monoclinic (P21/c) ZrO2 with Sn on 12.5% of the cation sites, stress-free, one quasi-random Zr28Sn4O64 cell
functional: r²SCAN+rVV10
remark: not checked against measurements
mean electronic dielectric constant: 4.83

α-alumina, complex formed by the O vacancy and Ge incorporated on the Al sublattice, charge 0, spin 1/2, about C1 symmetry, nucleus: Al with 5 O at 1.82 to 1.98 Å, 3.18 Å from the atom with the most spin
functional: HSE06
quadrupole coupling constant C$_Q$(²⁷Al): 3.90 MHz
EFG asymmetry (V$_{xx}$ − V$_{yy}$)/V$_{zz}$: 0.19
net spin within the atom's Voronoi cell: 0.107 electrons
l = 0 projected spin population in the atom's PAW sphere: 0.011 electrons
p-orbital spin population in the atom's PAW sphere: 0.018 electrons
integrated d spin density inside the atomic PAW sphere: 0.008 electrons

CN overlayer on tetragonal WSi$_2$(112) with Si termination, supercell area of 1.24 nm²
functional: r²SCAN+rVV10//rev-vdW-DF2
remark: not checked against measurements; the surface itself rearranges; at best metastable in rev-vdW-DF2; may be far too high, as forms that rebuild the surface were set aside
integral formation energy per adsorbate at 14.5 nm⁻² coverage, vs. CH$_4$(g), NH$_3$(g) and H$_2$(g): 3.27 eV

H-containing amorphous SiOCN (11 at.% H, simulated as Si$_{40}$O$_{40}$N$_{18}$C$_{10}$H$_{14}$), reaction Si-O + HF → Si-F + H-O of one molecule with one Si-O bond, in the final state, for one site chosen for a low-lying TS (bond length 1.63 Å, attacked Si neighbors: 4 O, leaving O neighbors: 2 Si, Si–O–Si angle: 144°)
functional: r²SCAN+rVV10
remark: the glass is a bond-switching model
Bader charge on the attacked Si atom: 3.28 e
net Bader charge on the departing O: -1.46 e
partial charge (Bader) on the molecule's F: -0.86 e
transferred-H Bader charge: 0.64 e

isolated system of one neutral aluminum atom and one neutral lead atom, lowest-energy state found, μ > 0 for Pb(δ+) polarity
functional: scalar-relativistic r²SCAN
μ(R = 1.2 Å): -0.01 D
μ(R = 1.3 Å): -0.05 D
μ(R = 1.4 Å): -0.10 D
μ(R = 1.5 Å): -0.19 D
μ(R = 1.6 Å): -0.29 D
μ(R = 1.8 Å): -0.50 D

Ir(111), with a quarter layer of O in fcc hollows (2×2), O atom (bonded to H and C, and to Ir of the surface) of intact adsorbed hexafluoroacetylacetone (enol), coverage 0.98 per nm²
functional: RPBE ΔSCF on r²SCAN+rVV10 geometries
remark: its lab check passed, but had no case like this; a bond of the surface opens
O 1s binding energy (referenced to the Fermi level, calibrated to one measured line): 532.63 eV

scandium-doped HfO$_2$, monoclinic P21/c polymorph, 12.5% cation-site substitution, 3.12% of O sites vacant as compensation, in-plane lattice fixed to the polar phase's (001) plane at -2% biaxial strain, most stable orientation of this phase, one Hf$_{28}$Sc$_4$O$_{62}$ special quasirandom structure
functional: PBEsol
remark: not checked against measurements
shortest cell edge in the pseudocubic setting: 4.927 Å
intermediate pseudocubic lattice parameter: 5.098 Å
longest pseudocubic axis: 5.351 Å

a shorted capacitor of tetragonal (P4mm) KNbO3 (001) between NiO2-ended LaNiO3(001) electrodes, 17 cation planes thick, ending in KO, cubic perovskite LaNiO3 strained to fit the film, abrupt single-domain model
functional: r²SCAN+rVV10
remark: not checked against measurements; carriers spilled into the film in r2SCAN+rVV10, so barriers and fields reflect a pinned band edge, not the interface
normalized out-of-plane polarization P/P$_{bulk}$ in the middle of the film: 76 %

amorphous HfO$_2$ with 6.7 OH per 100 Å² of surface, reaction PH3 → PH2* + H* (with the H going to the surface's O), surface cell area 1.19 nm²
functional: optB88-vdW//r²SCAN+rVV10
remark: not checked against measurements; one patch of a glass that a learned potential made; other bonds change too
reaction energy from the separated reactants to the adsorbed products, with the surface annealed: 0.11 eV

interstitial O at the Σ3 (112)[1-10] symmetric tilt grain boundary in L12 Al3Sc, 1 solute atom per 1.64 nm²
functional: PBEsol
remark: not checked against measurements
segregation energy at the most stable site, relative to an interstitial site in bulk Al$_3$Sc (negative = favourable): -1.11 eV

bare TiN(100) surface, reaction [C5H4N]* + Ru(PhEt)(Et-chd) → [C5H4N]Ru(PhEt)* + Et-chd (Ru(PhEt)(Et-chd) = (1-ethyl-1,4-cyclohexadiene)(ethylbenzene)ruthenium) at a full inhibitor layer of pyridine (bound by pyridine → C5H4N* + ½ H2; 4.5 per nm²), less one molecule per cell,, surface cell area 1.78 nm²
functional: optB88-vdW//r²SCAN+rVV10
remark: not checked against measurements; from a constrained structure, not a true saddle
saddle-point energy relative to the isolated reactants: 4.38 eV

gaseous Ir(CO)(NH3), name: ammine(carbonyl)iridium
functional: ωB97X-D3(BJ)
zero point energy (ZPE): 1.275 eV
min. harmonic vib. freq.: 27 cm⁻¹
largest harmonic wavenumber: 3608 cm⁻¹